| crystal | space group | system | theory | remark | result |
|---|---|---|---|---|---|
| reactant complex of the gas-phase abstraction Ru(dmpd)2 + CH3 → Ru(CH3C(CH2)CHC(CH2)CH2)(dmpd) + CH4 | - | doublet; dmpd: 2,4-dimethylpentadienyl | PW6B95-D3(BJ)//ωB97X-D3(BJ) | not checked against measurements | ΔH(298 K) relative to separated reactants -3.3 kJ mol⁻¹ |
| niobium monoarsenide (NbAs) | I41md, tetragonal | free-standing 0.59 nm thick (001) film, 4 atomic planes, different top and bottom terminations (top: Nb), ordered array of 8.3 O adatoms per nm² on the upper surface, at 300 K, current flow in the better-conducting in-plane ⟨100⟩ direction | r²SCAN | not checked against measurements; for the clean film: magnetic here, unlike the bulk, perhaps spuriously | ballistic conductance ratio G/G_clean (same crystallographic direction) 1.31 |
| amorphous silicon nitride with 20 at.% incorporated H (SiN:H, simulated as Si44N62H26) | - | reaction Si-H + HBr → Si-Br + H2 of one molecule with one Si-H bond, at one 1.48 Å bond selected for a low transition-state energy, attacked Si coordinated by H (1.48 Å) and three N (1.72, 1.73 and 1.75 Å), leaving H by 1 Si | transition-state theory on r²SCAN+rVV10 | not checked against measurements; the glass is a bond-switching model; no tunnelling or back reaction | common logarithm of the preexponential factor A in s⁻¹ (T = 25 °C, zero-point contribution included) 13.4; base-10 logarithm of the unimolecular rate constant in s⁻¹ for reaction of the pre-reactive complex at 400 °C 2.2; log10 of the reaction rate per bond in s⁻¹ at 400 °C, in equilibrium with the gas at 1 bar 0.3; common logarithm of the preexponential factor A in s⁻¹ (T = 400 °C, zero-point contribution included) 13.4; base-10 logarithm of the unimolecular rate constant in s⁻¹ for reaction of the pre-reactive complex at 900 °C 7.1; log10 of the reaction rate per bond in s⁻¹ at 900 °C, in equilibrium with the gas at 1 bar 3.1 |
| reaction CoCp2* + H* → Co(Cp)* + CpH* on Al/Co-terminated CoAl(110) | - | - | RPBE//rev-vdW-DF2 | the program warned about an electronic state; the path may rise further; a lower path, on which other bonds change too, may exist; only an estimate, as no saddle converged | activation barrier with respect to the separately adsorbed reactants 1.31 eV |